{"compound": "Co at the Cu(111)/α-Al2O3(0001) coincidence interface with O-terminated α-Al2O3", "system": "areal solute density 1/0.72 nm⁻², commensurate 13:4 surface cells, θ = 13.9°, ε(Al2O3) = -4.2%, -4.2%", "method": "RPBE", "remark": "not checked against measurements; an idealized interface, with no sites tried inside the Al2O3; the host has moments that may be an artifact", "min E_seg vs. substitutional solute in bulk Cu (E_seg < 0: segregation favored) [eV]": -1.20}
{"compound": "tetragonal molybdenum disilicide", "space_group": "I4/mmm", "system": "(001) cleavage through a layer of substitutional Zr on Mo sites, C11b structure with 2.44 Zr atoms per nm² (equivalently 1 per 4 2D primitive cells), neutral cell, separation between planes 1.33 Å apart, both faces terminated by Si, relaxed fracture surface with Zr on it", "method": "DFT-r2SCAN", "work function (of the face with Zr) [eV]": 4.34}
{"compound": "amorphous In-Zn-O with In:Zn = 1:2", "system": "O atom (bonded to 2 In and 2 Zn at 1.99 to 2.18 Å), quenched, defect-free, sample ID 6", "method": "HSE06 on r²SCAN geometries", "remark": "such values missed their lab check; a learned potential made the glass", "electric quadrupole coupling constant C_Q of the O-17 nucleus [MHz]": 2.96}
{"compound": "amorphous SiO2 with 1.4 free OH per nm²", "system": "reaction Si(acnac)* + Hacnac(g) → Si(acnac)2* + H* (on O) (acnac = 4-iminopent-2-en-2-olate) at a top Si atom (originally bonded to 4 O), 1.45 nm² cell", "method": "ωB97M-V//r²SCAN+rVV10", "remark": "not checked against measurements; a state may be metastable; another Si also takes a fifth neighbour, which the equation doesn't show; one patch of a glass that a learned potential made; the site is in a strained three-membered ring; the surface is metastable, as it has a lower form", "energy change on ligand uptake [eV]": -0.59}